compound; symmetry; case; observed; method; result
CoBi2GeO6; R3; (0001) in-plane biaxial strain of -1.5%; -; PET-OMat-S (machine-learned potential); "strain energy 5.179 meV per atom; average in-plane stress (tensile positive) -4.402 GPa"
B1 BaSe; -; under an applied pressure of 0.5 GPa; BaSe (NaCl type, Fm-3m) at ambient pressure: smallest direct gap 3.66 eV (single crystal, 2 K, direct gap at X point); PBE; calculated smallest valence-to-conduction band gap at the same k-point 2.104 eV